DFT results

Calculations on Y2C13F (P3m1) with a learned potential, on a structure that the potential relaxed and DFT didn't yield a volume of the MLFF-optimized structure without DFT optimization of 10.32 Å³ per atom, a MLIP formation energy (MLIP-relaxed structure, no DFT relaxation) of -0.348 eV per atom and a ΔE_MLIP vs. competing phases (MLIP-relaxed, not DFT-relaxed) of 155 meV per atom.
With r2SCAN+rVV10, we obtain for InY4Te3 (Cmmm) an unscreened plasma frequency along a of 3.28 eV, a plasma frequency for light polarized along b of 3.54 eV, an unscreened plasma frequency along c of 3.43 eV and a max. eigenvalue of the ωp tensor of 3.54 eV.
With at 0 K, r2SCAN+rVV10, we obtain for TlRbSe (R3m) a largest linear electro-optic coefficient at constant strain of 9.86 pm/V, a max. n³r^S of 135.1 pm/V and a maximum clamped electro-optic figure of merit n³r/ε (ε along the field) of 13.79 pm/V.
With r2SCAN+rVV10, we obtain for Al3AsSe3 (R3m) a calculated VBM–CBM gap of 1.5 eV.
Calculations on AlB2P2N (P3m1) with r²SCAN yield a formation energy per atom of -0.8 eV per atom.
With r²SCAN, we obtain for Al14NiMgTl2F48 (R3m) a rigidity modulus of 53 GPa and a modulus of elasticity in tension of 129 GPa.
With HSE06, we obtain for chalcopyrite MgGeSb2 a calculated Eg (direct) of 0.93 eV.
Calculations on Nb4Ti5Al2Li4O25 (P1) with HSEsol yield a calculated VBM–CBM gap of 3.9 eV.
With r2SCAN with the gap of HSE06, with independent particles, we obtain for MgCa4Sr5Te10 (R-3m) an Im(ñ) of the film at 248 nm of 1.58 and a 248 nm refractive index (RI) of the film of 2.79.
With r²SCAN, we obtain for VSiO4 (Cmcm) a rigidity modulus of 83 GPa and a modulus of elasticity in tension of 203 GPa.
With HSE06, we obtain for Si3B4O12 (I-43d) a calculated VBM–CBM gap of 7.9 eV.
With r2SCAN+rVV10, we obtain for B8 BeSe a magnetization M of 0.0 Bohr magnetons per atom.
With PBEsol, we obtain for Sc2B2N (R-3m) a magnetization M of 0.0 Bohr magnetons per atom.
Calculations on HgMgLi2 (Fm-3m) with r²SCAN yield a r2SCAN square-wire resistivity ρ (w = 8 nm, T = 300 K) of 20.3 μΩ cm and a phonon-limited resistivity–density product at 300 K of 58.8 μΩ cm g/cm³.
Calculations on Be2N3H3B2F4 (R3) with r2SCAN+rVV10 yield a calculated density of 1.87 g/cm^3, an energy above the lowest-energy combination of other phases of 16 meV per atom and a cohesive energy of 5.24 eV per atom.
With Boltzmann equation in r2SCAN+rVV10, we obtain for Sb2Te3 (P63mc) (temperature: 300) an orientation-averaged phonon thermal conductivity at 300 K from r²SCAN Boltzmann transport calculations of 1.45 W m⁻¹ K⁻¹, a lattice contribution to the thermal conductivity along the least conducting axis at 300 K, calculated by solving the BTE with the r²SCAN functional of 0.50 W m⁻¹ K⁻¹, a ratio of largest to smallest principal lattice thermal conductivity at 300 K from the phonon Boltzmann equation at the r²SCAN level of 3.88, a mean relative spectral width of the phonon modes at 300 K from Boltzmann transport theory at the r²SCAN level of 3.40 % and a coherence fraction κC/(κP + κC) at 300 K from r2SCAN BTE calculations of 11.00 %. Experiment gives Sb2Te3 (tetradymite, R-3m) a thermal conductivity of 2.4 W/(m K) (300 K).
Calculations on Ba3SnTe (Pnma) with r²SCAN yield a magnetization M of 0.0 Bohr magnetons per atom.
Calculations on ReMoSi2 (P-6m2) (gap: HSE06, wavelength: 193, period: 100, width: 30, height: 150) with r2SCAN, with independent particles yield a 193 nm refractive index (RI) of the film of 2.83 and an Im(ñ) of the film at 193 nm of 2.61.
Calculations on the (103) surface of CoTe3 (Pnnm) (no spin) with r2SCAN+rVV10 yield a work function of 4.9 eV.
With r2SCAN's bands fitted to HSE06's (with spin-orbit coupling), we obtain for LiYSnTe3 (Imm2) (temperature: 600, bands: hse06, carriers: holes, doping: 19) an E_CBM − E_VBM of the bands used (HSE06+SOC) of 1.34 eV.
Calculations on NiIn2O4 (P4122) with r2SCANh yield a calculated VBM–CBM gap of 1.7 eV.
Calculations on AlCo2Fe3 (P4/mmm) with r²SCAN (remark: the magnetic order is undecided) yield a maximum local moment m_max of 2.89 Bohr magnetons, a μ_0M_s of 1.79 T, a magnitude of the spin polarization at the Fermi level of 25 % and a lowest energy among non-FM spin configurations, referenced to FM of 2 meV per magnetic atom.
Calculations on Li5Si3B12 (I-4m2) with r²SCAN yield a bulk elastic modulus of 104 GPa.
Calculations on Be4ZnTe5 (I-4) (temperature: 300) with r2SCAN+rVV10 yield a c-axis lattice thermal conductivity at 300 K from the Boltzmann transport equation with r2SCAN of 22.94 W m⁻¹ K⁻¹.
Calculations on ReB2S4 (P-1) with HSE06 yield a calculated VBM–CBM gap of 2.0 eV.
Calculations on GeSb4Te4 (P-3m1) with r2SCAN+D4 yield a rigidity modulus of 23 GPa and a modulus of elasticity in tension of 56 GPa.
Calculations on Sn2B3N3F4 (P1) with HSE06, of the electrons alone, at long wavelengths yield a birefringence of 0.257 and an index of refraction of 1.705.
Calculations on Ni4LaSr3H12 (Im-3m) with r²SCAN yield a bulk elastic modulus of 93 GPa.
Calculations on In2CaSe4 (Cccm) with r2SCAN+rVV10 yield a lattice thermal conductivity κa at 300 K from r2SCAN BTE calculations of 1.95 W m⁻¹ K⁻¹, a κ_lat,b (300 K, BTE, r2SCAN) of 0.92 W m⁻¹ K⁻¹, a c-axis lattice thermal conductivity at 300 K from the Boltzmann transport equation with r2SCAN of 0.89 W m⁻¹ K⁻¹, a phonon mean free path at 50% cumulative lattice thermal conductivity at 300 K (BTE, r2SCAN) of 15.3 nm, an isotopically pure average lattice thermal conductivity at 300 K (r2SCAN, BTE) of 1.26 W m⁻¹ K⁻¹ and a τ_4ph⁻¹/τ_tot⁻¹ for heat-carrying modes (r2SCAN-BTE, T = 300 K) of 9.2 %.
With r²SCAN, we obtain for PdSi3P4 (Pmn21) a calculated Eg (direct) of 0.80 eV.
With r2SCAN+rVV10, we obtain for CdAgBS3 (Cc) a formation energy per atom of -0.5 eV per atom.
With r²SCAN, we obtain for delta′-NbN (P63/mmc) a formation energy per atom of -1.3 eV per atom. In the lab, NbN (phase not stated) shows a formation enthalpy of -236.4 kJ/mol, or -1.225 eV/atom (298.15 K).